DFT results

At the HISS+SOC level, LaPdCuZn in R3m shows a DOS near EF (about ±0.2 eV) of 0.465 states/eV per atom and an average vF of 6.119 10⁵ m/s.

At the PBEsol level, A15 trivanadium silicide (+0.75% [110]/[001] shear strain) shows a DOS near EF (about ±0.2 eV) of 1.519 states/eV per atom, a total energy per atom referenced to zero strain of 0.129 meV per atom and a tangential stress of 0.490 GPa.

At the PBEsol level, Co2AuSn in P4/mmm (under biaxial strain of -1% in the (100) plane) shows a DOS near EF (about ±0.2 eV) of 0.799 states/eV per atom, an average vF of 2.090 10⁵ m/s, a spin polarization ratio near the Fermi energy of -62.35 %, a maximum site-projected spin moment of 0.658 μB, a total energy per atom referenced to zero strain of 2.695 meV per atom and an average of the two in-plane principal stresses (tension taken as positive) of -3.171 GPa.

According to r²SCAN, V3BC3 in Imm2 has a DOS near EF (about ±0.2 eV) of 0.659 states/eV per atom.

According to HSE06, FeCo3Au3 in Cm (ε_[100] = -3%, uniaxial) has a DOS near EF (about ±0.2 eV) of 0.315 states/eV per atom, a spin polarization ratio near the Fermi energy of -24.32 % and a maximum site-projected spin moment of 3.335 μB.

According to LDA, B2 TaRu (at 4.5 GPa) has a DOS near EF (about ±0.2 eV) of 1.458 states/eV per atom and an average vF of 3.683 10⁵ m/s.

At the AM05 level, Y2CoMnCSi2 in Cm (-3% uniaxial strain along [001]) shows a DOS near EF (about ±0.2 eV) of 0.401 states/eV per atom.

According to MN15-L, infinite-layer SrCuO2 in P4/mmm has a DOS near EF (about ±0.2 eV) of 0.165 states/eV per atom and an average vF of 7.280 10⁵ m/s.

According to WC+SOC, AlAuB4 in P6/mmm has a DOS near EF (about ±0.2 eV) of 0.150 states/eV per atom.

According to WC, InLaS2 in R-3m has a DOS near EF (about ±0.2 eV) of 0.447 states/eV per atom and an average vF of 5.112 10⁵ m/s.

According to PBEsol, ZrWCrC in P-6m2 has a DOS near EF (about ±0.2 eV) of 0.997 states/eV per atom.

According to AM05, In3BN2As2 in Cm has a DOS near EF (about ±0.2 eV) of 0.100 states/eV per atom.